First-principles data

With PBEsol, we obtain for BaSrZrTiO6 [Pmm2] a CBM effective mass of 0.65 m_e. With PBE, we obtain for Co substituting for Al in CsAlH4 [Pnma] (1 in 4) an average nearest-neighbor distance at the 4-coordinate dopant site of 1.543 Å and a per-atom volume change ΔV/V_0 of -16.57 %. Experimentally, TiO2 (rutile, P42/mnm) has a mean surface energy of 2.2 J/m² (anhydrous surface). With LAK, we obtain for the (10-11) surface plane of TiO2 [P6_222] (7.8 Å film) (remark: doubtful: it includes the strain energy of another functional's geometry) a γ_surf of 0.34 J m-2. Experimentally, GaSb (F-43m) has an ionisation energy of 4.76 eV. With PBE, we obtain for the (10-10) surface plane of wurtzite GaSb (15.2 Å film) an ionization potential (IP) of 4.47 eV. With r2SCAN, we obtain for the (110) surface plane of WGeSi [I4mm] (7.0 Å film) a work function Φ of 4.38 eV. With PET-MAD-S 1.6 (machine-learned potential), we obtain for the (100) surface plane of Ba3Ge2 [P4_32_12] (6.2 Å film) a γ_surf of 0.46 J m-2. With r2SCAN, we obtain for SiGeO4 [I4_1md] a cell length a of 6.082 Å, a c-axis length of 5.556 Å, a crystal density of 5.323 g/cm³, an average nearest-neighbor distance ⟨d_NN⟩ of 1.785 Å and a shortest interatomic contact of 1.761 Å. Calculations on Zn2CdHgS4 [P-42m] with PBEsol yield a hole conductivity effective mass (directional harmonic mean) of 0.270 m_e, an isotropic shear modulus μ (Hill approximation) of 20.50 GPa, a VRH Young's modulus of 55.86 GPa, a max. Γ phonon freq. (computed cell) of 308.0 1/cm, an enthalpy of mixing ΔH_mix from the P-43m end members CdHg3S4 and Zn3CdS4 of 4.822 meV/atom and a Poisson's ratio (Voigt–Reuss–Hill average) of 0.363.